crystal & space group & functional & result \\
\hline
hollandite KCr4O8 & - & r²SCAN+U & elastic tensor component C16 -14.1 GPa \\
NiFeV4O12 & C2 & r²SCAN+U & electron effective mass along a direction 14° from [001] 4.1 m₀; effective electron mass at 14° to the a* axis 12 m₀; electron effective mass along the b axis 15 m₀ \\
Rb2PuSnTe4 & P2/m & r²SCAN+rVV10 & Pu 6d partial density of states at the Fermi level per eV per Pu atom 0.28; Pu 5f partial density of states at the Fermi level per eV per Pu atom 1.72; Sn 5s partial density of states at the Fermi level per eV per Sn atom 0.69; Sn 5p partial density of states at the Fermi level per eV per Sn atom 0.025; Te 5s partial density of states at the Fermi level per eV per Te atom 0.004; Te 5p partial density of states at the Fermi level per eV per Te atom 0.47 \\
Dy2Co3Si5 & C2/c & r²SCAN & Dy 5d partial density of states at the Fermi level per eV per Dy atom 0.31; Co 3d partial density of states at the Fermi level per eV per Co atom 0.53; Si 3p partial density of states at the Fermi level per eV per Si atom 0.14 \\
Rb3Hg2F7 & I4/mmm & r²SCAN & effective mass of electrons 0.55 m₀ \\
Hf4AgIn & Cmmm & r²SCAN & Hf 5d orbital occupancy per atom 3.1; EF-referenced center of mass of the occupied Hf 5d partial DOS -1.76 eV; Ag 4d orbital occupancy per atom 9.7; EF-referenced center of mass of the occupied Ag 4d partial DOS -5.15 eV; In 5s orbital occupancy per atom 1.2; EF-referenced center of mass of the occupied In 5s partial DOS -6.17 eV \\
C18H14N2O2S2 & P21/c & r²SCAN+rVV10 & N quadrupolar coupling constant CQ (absolute value) 3.74 MHz; position of the highest-frequency peak in the nitrogen NQR spectrum 3.01 MHz; electric field gradient Vzz at S 16.4 ×10²¹ V/m²; S quadrupolar asymmetry parameter ηQ 0.82; S quadrupolar coupling constant CQ (absolute value) 27.5 MHz; position of the highest-frequency peak in the sulfur NQR spectrum 15.2 MHz \\
Co2Ni3 & Fdd2 & r²SCAN & average Bader volume of Co 10.5 Å^3; average Bader volume of Ni 10.9 Å^3 \\
Ga3Sn5 & P4/mmm & r²SCAN & Im ε_inter at ħω = 0.5 eV 52; Im ε_inter at ħω = 0.75 eV 45; Im ε_inter at ħω = 1 eV 43; Im ε_inter at ħω = 1.25 eV 44; Im ε_inter at ħω = 1.5 eV 30; Im ε_inter at ħω = 2 eV 13 \\
Au2SiS3 & Cmc21 & r²SCAN+rVV10 & effective mass of electrons 0.47 m₀ \\
CaCuW2O8 & P-1 & r²SCAN+U & avg. spin mag. moment per Cu (own + induced) 1 Bohr magnetons \\
ZrCuGa & Imm2 & r²SCAN & Ga quadrupolar coupling constant CQ (absolute value) 32.3 MHz; position of the highest-frequency peak in the gallium NQR spectrum 16.2 MHz \\
HfTiCo2Ir2Zn2 & P-4m2 & r²SCAN & magnitude of the Co spin magnetic moment with spin-orbit coupling 1.22 Bohr magnetons \\
Sc3NiRh2Ga3 & P-62m & r²SCAN & density of states at the Fermi energy 0.53 per eV per atom \\
CsPb(BF4)Br2 & P-4m2 & r²SCAN+rVV10 & electron effective mass for density of states calculations 2.2 m₀; NC (300 K) 8.4e+19 cm^-3; energy offset of the second conduction band from the first 0.22 eV; effective mass of holes 0.52 m₀; mdh* 1.0 m₀; effective valence band density of states (300 K) 2.6e+19 cm^-3 \\
SmRh2Ge2 & I4/mmm & r²SCAN & density of states at the Fermi energy 0.52 per eV per atom \\